Q: What does scalar-relativistic r2SCAN give for an isolated system of one neutral silicon atom and one neutral technetium atom (most stable electronic state found within the spin-unrestricted approach) (remark: spin-contaminated, so the true ground state's may differ)?
A: The net number of unpaired spins (2 Å apart) is 3.

Task: estimate the HSE06 on r2SCAN geometries result for selenium-doped InP (F-43m) with a dopant concentration of 7.3×10²⁰ atoms/cm³ (3.7% of the phosphorus replaced) (periodic doping, neutral charge state, lattice vectors held at pristine r2SCAN+rVV10 values, SOC off) (remark: not checked against measurements; the Fermi level is uncertain; the sampled k-points may miss some valleys).
Answer: Fermi level above the conduction band edge 1.057 eV

Task: estimate the r2SCAN+rVV10 result for a free-standing (111) film of 5 cation layers cut from monoclinic (P21/c) Hf0.5Zr0.5O2 (Hf and Zr in alternate planes, with 1 × (O added as a peroxide) on each face per 49 Å² cell) (remark: not checked against measurements).
Answer: mean bond length of O bound to 2 cations (at the face with the higher vacuum level) 1.99 Å, mean Bader charge of O bound to 2 cations (at the face with the higher vacuum level) -1.23 e, mean bond length of O bound to 3 cations (at the face with the higher vacuum level) 2.13 Å, mean Bader charge of O bound to 3 cations (at the face with the higher vacuum level) -1.32 e, mean bond length of O bound to 4 cations (at the face with the higher vacuum level) 2.20 Å and mean Bader charge of O bound to 4 cations (at the face with the higher vacuum level) -1.35 e

Task: estimate the r2SCAN on HSE06 geometries result for a Mn-for-Zn substitution (Mn_Zn) in wurtzite ZnO (charge +2, spin 3/2, about Cs symmetry, nucleus: O with 1 Mn at 1.77 Å and 3 Zn at 2.13 to 2.15 Å, 1.77 Å from the atom with the most spin) (remark: in a test radical the isotropic part was over 25% off the all-electron value).
Answer: isotropic ¹⁷O hyperfine coupling a -5.21 MHz and axial ¹⁷O hyperfine coupling b (A∥ = a + 2b) 5.89 MHz

Task: estimate the PBEsol on HSE06 geometries result for C on Si's site next to a vacancy of Si in 4H-SiC in P63mc (4H polytype, charge -2, spin 1, on the hexagonal site of Si and the quasi-cubic site of Si, about C1 symmetry, nucleus: C with 4 C at 1.57 to 1.69 Å, part of the defect, 1.57 Å from the atom with the most spin).
Answer: isotropic ¹³C hyperfine coupling a -10.9 MHz, axial ¹³C hyperfine coupling b (A∥ = a + 2b) 0.36 MHz and net spin on the atom (in its Voronoi cell) -0.002 electrons

Q: What does DFT (LDA) give for orthorhombic Pca2₁ HfO2 with Ce on 12.5% of cation sites, the dopants ordered in consecutive neighbouring cation planes perpendicular to the polar phase's b axis (no applied stress, Hf28Ce4O64 model cell, single-domain crystal, axis convention: 1 the longest axis, 3 parallel to P on the fluorite-referenced branch) (remark: not checked against measurements)?
A: The elastic constant C44 is 87 GPa, the elastic constant C55 is 91 GPa and the elastic constant C66 is 124 GPa.

Q: What does transition-state theory on HSE06-D3(BJ)//r2SCAN+rVV10 give for bis(ethylcyclopentadienyl)ruthenium adsorbed on a full inhibitor layer of (dimethylamino)trimethylsilane (bound by SiMe3(NMe2) + H* → SiC3H9* + C2H7N; 2.8 per nm²), less one molecule per cell, on amorphous SiO2 surface bearing 4.1 OH groups per nm² (1.45 nm² periodic slab, gas held at 10 Pa) (remark: not checked against measurements; one patch of a glass that a learned potential made; the slab has a lower form; with estimated vibrations)?
A: The log10 of the equilibrium fractional coverage by the intact molecule, ignoring reactions (250 °C) is -7.1.

Task: estimate the r2SCAN-D4//ωB97X-D3(BJ) result for the electron-induced loss of a singly charged fluorine cation from gas-phase WSF leaving neutral WS and 2 free electrons (remark: not checked against measurements; a ground state's spin is unsure).
Answer: thermochemical threshold energy at 0 K 24.00 eV

Task: estimate the vdW-DF2 result for EtCOOH adsorbed on bare Mo(110) (undissociated, 0.89 molecules/nm²).
Answer: shortest bond from adsorbate C to surface Mo 2.27 Å

Q: What does harmonic transition-state theory on r2SCAN+rVV10//rev-vdW-DF2 give for the elementary step AlHI2* → AlHI* + I* at the Al/Sc-terminated (111) surface of Al3Sc (remark: the same calculation in rev-vdW-DF2 missed its lab check on barriers)?
A: The log10 of the forward rate constant in s⁻¹ (200 °C) is 11.0, the log10 of the forward rate constant in s⁻¹ (300 °C) is 11.2, the log10 of the forward rate constant in s⁻¹ (400 °C) is 11.4, the log10 of the backward rate constant in s⁻¹ (300 °C, per site at unit coverages) is 9.5 and the log10 of the reaction probability per collision from the gas (300 °C) is 0.0.

Task: estimate the DD-PBE0 result for interstitial O in amorphous Ga-Zn oxide (Ga:Zn = 1:1) (at a site where it rests at charge 0 as a peroxide ion, with O bonded to Ga at 1.94 Å, Zn at 2.05 Å, Zn at 2.06 Å, and O bonded to Zn at 1.95 Å, Zn at 2.33 Å, Zn at 2.41 Å, Fermi level at the conduction band minimum, against ½O2) (remark: a learned potential made the glass; not checked against measurements, and a related check on crystals missed; a single hole may be bound too weakly; one site in one model).
Answer: formation energy (charge -1) -0.54 eV

Task: estimate the DD-PBE0 on HSE06 geometries result for a C interstitial defect (C_i) in monoclinic HfO2 in P2_1/c, no. 14 (charge +3, spin 1/2, about C1 symmetry, nucleus: O with 4 Hf at 2.10 to 2.26 Å, 3.01 Å from the atom with the most spin) (remark: this charge is never the stable one).
Answer: isotropic ¹⁷O hyperfine coupling a -5.15 MHz, axial ¹⁷O hyperfine coupling b (A∥ = a + 2b) -2.84 MHz, quadrupole coupling eQVzz/h of ¹⁷O -0.73 MHz and net spin on the atom (in its Voronoi cell) 0.018 electrons

Q: What does binary-encounter-Bethe (BEB) theory on Hartree-Fock orbitals with an ωB97M-V threshold give for gaseous GeMe3(acac) (name: (acetylacetonato)trimethylgermane) (remark: not checked against measurements)?
A: The total electron-impact ionization cross section at 70 eV is 25.5 Å², the total electron-impact ionization cross section at 100 eV is 25.1 Å², the total electron-impact ionization cross section at 200 eV is 20.2 Å², the total electron-impact ionization cross section at 500 eV is 12.0 Å² and the total electron-impact ionization cross section at 1000 eV is 7.27 Å².

Q: What does DFT-HSE06 give for a Rh-for-Zr substitution (Rh_Zr) in m-ZrO2 (remark: the carriers may be the host's own; a charge may not be stable)?
A: The highest stable charge is 3 e.

Task: estimate the harmonic transition-state theory on rev-vdW-DF2 result for SiIOCH(CH2N(CH3)2)(CH3)* → SiOCH(CH2N(CH3)2)(CH3)* + I* on the Ni/Si-terminated NiSi(111) surface (remark: this method missed its lab check on barriers).
Answer: log10 of the forward rate constant in s⁻¹ (200 °C) 12.1, log10 of the forward rate constant in s⁻¹ (300 °C) 12.1, log10 of the forward rate constant in s⁻¹ (400 °C) 12.1 and log10 of the backward rate constant in s⁻¹ (300 °C, per site at unit coverages) 3.0

Task: estimate the r2SCAN+rVV10 result for a vdW bilayer of Ga2S3 with α-In2Se3-type layers stacked AbBcA BaCcB and their four-coordinate sides pointing away from each other (stacking sequence read from the bottom up, capital letters denote anions) (remark: not checked against measurements).
Answer: valence band maximum relative to the vacuum above (at 0.31 of the way from Γ to M) -5.529 eV, share of the valence band maximum on layer 1 from the bottom 65 %, share of the valence band maximum on layer 2 from the bottom 35 %, conduction band minimum relative to the vacuum above (at M) -3.448 eV, share of the conduction band minimum on layer 1 from the bottom 35 % and share of the conduction band minimum on layer 2 from the bottom 65 %

Q: What does ωB97X-D3(BJ) give for gaseous TeF2⁻ (doublet, anion of: tellurium difluoride)?
A: The Hirshfeld charge on the Te atom is -0.14 e, the Hirshfeld charge on each F atom is -0.43 e, the Hirshfeld spin population on the Te atom is 0.89 and the Hirshfeld spin population on each F atom is 0.06.

Q: What does r2SCAN-D4//PBE0-D3(BJ) give for the gas-phase reaction [SrH2]2 → 2 SrH2 (remark: not checked against measurements)?
A: The dissociation enthalpy at 298 K is 243.7 kJ/mol.

Q: What does LAK on r2SCAN geometries give for an O atom (neighbours Ga at 1.81 Å (which has 4 O), Zn at 1.86 Å (3 O), Zn at 2.03 Å (4 O); 3.14 Å from the defect) at an O vacancy (charge 0; the missing O was bonded to 1 In, 1 Ga and 1 Zn; nearest metals In at 1.6 Å, Ga at 1.7 Å, Zn at 2.2 Å, Zn at 3.0 Å and Ga at 3.6 Å) in InGaZnO4 (amorphous) (remark: such values missed their lab check; a learned potential made the glass)?
A: The quadrupole coupling C_Q of ¹⁷O is 4.10 MHz and the field-gradient asymmetry η is 0.67.

Q: What does ωB97M-V//ωB97X-D3(BJ) give for the gas-phase ligand exchange BCl3 + Al(N(CH3)2)3 → BCl2N(CH3)2 + Al(N(CH3)2)2Cl (remark: not checked against measurements)?
A: The transition-state enthalpy at 298 K (relative to the separated reactants, singlet path, step 2 of 2) is -176.6 kJ/mol.

Q: What does rev-vdW-DF2 give for an ordered monolayer of the carboxylic acid C7H6O2 (R-COOH → RCOO* + H*, R = phenyl, H* on a surface anion) on adsorbate-free α-Al2O3(0001) (2.56 molecules per square nanometre, with 1 in the computational cell) (remark: not checked against measurements)?
A: The reaction energy per molecule (from the uncoated surface and the gas, negative if favourable) is -2.54 eV and the reaction energy per area (from the uncoated surface and the gas, negative if favourable) is -6.5 eV/nm².

Task: estimate the LAK on r2SCAN geometries result for a Zn atom (bonded to 4 O; 3.44 Å from the defect) at an O vacancy (charge +2; the missing O was bonded to 1 In and 3 Zn; nearest metals In at 2.1 Å, Zn at 2.3 Å, Zn at 2.5 Å, Zn at 2.8 Å and Ga at 3.4 Å) in amorphous In-Ga-Zn-O (In:Ga:Zn = 1:1:2) (remark: such values missed their lab check; a learned potential made the glass).
Answer: quadrupole coupling C_Q of ⁶⁷Zn 10.5 MHz

Task: estimate the HSE06-D3(BJ)//r2SCAN+rVV10 with a CCSD(T) cluster correction result for the etch step (*N)SiF3 + H2O(g) → *NH + SiF3(OH)(g) (H2O breaking the last Si-N back bond; once the site has reacted with 2 HF) on β-Si3N4(0001) with 6.0 OH and 6.0 NH per nm² (1.50 nm² cell) (remark: r2SCAN+rVV10 missed its lab check on barriers; the surface is metastable, as it has a lower form).
Answer: activation barrier (from the adsorbed state) 1.71 eV, transition-state energy (relative to the separated reactants) 1.16 eV and reverse barrier (from the adsorbed products) 2.25 eV

Q: What does rev-vdW-DF2 on r2SCAN+rVV10 geometries give for the reaction Si-N + H2 → Si-H + H-N of one molecule with one Si-N bond in amorphous SiOCN (hydrogen content 11 at.%, cell composition Si40O40N18C10H14) (on average for 3 bonds taken as representative) (remark: barely checked against measurements; the glass is a bond-switching model; probably about 0.2 eV too low, to judge by coupled cluster on molecules; at some sites the attacked bond doesn't fully break; at some sites a higher saddle may lie on the way)?
A: The transition-state energy (relative to the free gas and the empty glass) is 2.57 eV and the activation barrier (from the molecule's lowest state beside the bond) is 1.67 eV.